Calculations on hcp Ag (+2% (11-20) biaxial strain, out-of-plane dimension fixed) with PET-OMat-S (machine-learned potential) yield an energy relative to the unstrained cell of 8.029 meV/atom and a mean in-plane stress, positive in tension of 3.319 GPa.
Calculations on CdS in P42/mnm (-3.6% uniaxial strain along [110], other dimensions held) with Stillinger-Weber (force field) yield an energy relative to the unstrained cell of 15.29 meV/atom and a uniaxial stress, positive in tension of -5.244 GPa.
With r2SCAN meta-GGA, we obtain for Pb4CdSTe4 in No. 166 (+3% uniaxial strain parallel to [1-100]) an energy relative to the unstrained cell of 3.488 meV/atom and a uniaxial stress, positive in tension of 1.104 GPa.
Calculations on Ba2AuP in No. 225 (under biaxial strain of -0.75% in the (111) plane) with DFT (PBEsol) yield an energy relative to the unstrained cell of 0.817 meV/atom and a mean in-plane stress, positive in tension of -0.608 GPa.
Calculations on ordered Ga0.5Al0.5N in No. 123 (under biaxial strain of +2% in the (100) plane) with PBEsol+D3(BJ) yield an energy relative to the unstrained cell of 13.05 meV/atom and a mean in-plane stress, positive in tension of 11.80 GPa.
With r2SCAN meta-GGA, we obtain for Pb4SSe2Te in No. 10 (under biaxial strain of -1.6% in the (001) plane) an energy relative to the unstrained cell of 3.584 meV/atom and a mean in-plane stress, positive in tension of -1.201 GPa.
With GFN1-xTB (tight binding), we obtain for GeSi3 in P2/m (-1.5% biaxial strain in the (010) plane) an energy relative to the unstrained cell of 5.158 meV/atom and a mean in-plane stress, positive in tension of -2.451 GPa.
Calculations on Pt3Pd in No. 139 (under biaxial strain of +3% in the (001) plane) with PET-OMAD-S (machine-learned potential) yield an energy relative to the unstrained cell of 11.73 meV/atom and a mean in-plane stress, positive in tension of 4.097 GPa.